r²SCAN run on rubidium bismuth indium fluoride RbBiInF₆ in F4̄3m finished: heat of formation = -2.52 eV per atom
GGA-PBEsol run on DyMg2Ir3 in P-3m1 finished: heat of formation = -0.39 eV per atom
r²SCAN run on S₃Sc₅Si₂ in C2/m finished: heat of formation = -1.60 eV per atom
HSE06+D3 run on Ga₁₀O₁₅Se₂W in Pm finished: heat of formation = -1.84 eV per atom
r2SCAN+rVV10 run on cesium gadolinium silver sulfide CsGd₂AgS₄ in Cmcm finished: heat of formation = -1.83 eV per atom
r²SCAN run on Y-Rh-In compound YRh₂In in Fm3̄m finished: heat of formation = -0.81 eV per atom
GGA-PBEsol run on copper tungsten oxide Cu₂WO₄ in Fd3̄m finished: heat of formation = -1.21 eV per atom
r2SCAN+rVV10 run on Ge₂SnTe₃ in P3m1 finished: heat of formation = -0.10 eV per atom
r²SCAN run on Nb-Os-Sn compound NbOsSn in F4̄3m finished: heat of formation = -0.10 eV per atom
HSE run on PbGa2O5 in C2/c finished: heat of formation = -1.44 eV per atom
r²SCAN run on caesium platinide (Cs₂Pt) in P6₃/mmc finished: heat of formation = -0.08 eV per atom
r²SCAN run on HPPtSe in Pc finished: heat of formation = -0.42 eV per atom
r²SCAN run on neodymium rhodium selenide NdRhSe₃ in Cmcm finished: heat of formation = -1.33 eV per atom
r²SCAN run on zirconium tin oxide ZrSnO₄ in Pmn2₁ finished: heat of formation = -2.77 eV per atom
r²SCAN run on RhPdBeAl5 in P-6m2 finished: heat of formation = -0.54 eV per atom
r2SCAN+U run on α-trimanganese tetroxide finished: heat of formation = -2.06 eV per atom; vs experiment: formation enthalpy -2.0548 eV/atom (298 K)
r²SCAN run on magnesium hafnium nitride MgHf₃N₄ in Pm3̄m finished: heat of formation = -1.85 eV per atom
r²SCAN run on RaPt in P63/mmc finished: heat of formation = -0.76 eV per atom
GGA-PBEsol run on B₂C₂OZr₄ in P3̄m1 finished: heat of formation = -1.41 eV per atom
r2SCAN+rVV10 run on Al₂AuLiMgO₅ in P2₁/m finished: heat of formation = -2.61 eV per atom
r²SCAN run on barium molybdenum nitride BaMo₃N₆ in P6̄2m finished: heat of formation = -0.39 eV per atom
r2SCAN+rVV10 run on Ge₄Te₅Zn in P3m1 finished: heat of formation = -0.12 eV per atom
r²SCAN run on scandium magnesium nitride Sc₃MgN in Pm3̄m finished: heat of formation = -0.90 eV per atom
r2SCAN+U run on Pt2VO6 in C2/m finished: heat of formation = -1.28 eV per atom